DFT-r2SCAN predicts that trigonal Zr9O2N4 (P-3c1) has a Drude plasma frequency calculated with r2SCAN of 2.72 eV, a ρ(300 K) for 8 nm × 8 nm wire from r2SCAN of 62.1 μΩ cm, a Ziman resistivity ρ_e-ph at T = 77 K (r²SCAN) of 6.38 μΩ cm, a r2SCAN Drude scattering time τ at room temperature of 10.4 fs, a phonon-limited temperature coefficient of resistivity α (300 K) of 0.410 % per K and a ρ_max/ρ_min over crystal directions in r2SCAN of 1.56. DFT-r2SCAN predicts that monoclinic Y5HfN6 (C2/m) has a Drude plasma frequency calculated with r2SCAN of 3.91 eV, a ρ(300 K) for 8 nm × 8 nm wire from r2SCAN of 48.5 μΩ cm, a Ziman resistivity ρ_e-ph at T = 77 K (r²SCAN) of 1.03 μΩ cm, a r2SCAN Drude scattering time τ at room temperature of 17.4 fs, a temperature coefficient of resistivity (TCR) due to electron-phonon scattering at room temperature, calculated with r2SCAN of 0.480 % per K and a ρ_max/ρ_min over crystal directions in r2SCAN of 1.22. the bands' velocities (r²SCAN, with PBEsol's spin-orbit correction) gives orthorhombic TaIr (Cmcm) (spin-orbit: if heavy) a Drude plasma frequency calculated with r2SCAN of 3.71 eV. the bands' velocities (r²SCAN, with PBEsol's spin-orbit correction) predicts that cubic Hf8ReOs7 (Pm-3m) (spin-orbit: if heavy) has a Drude plasma frequency calculated with r2SCAN of 4.07 eV.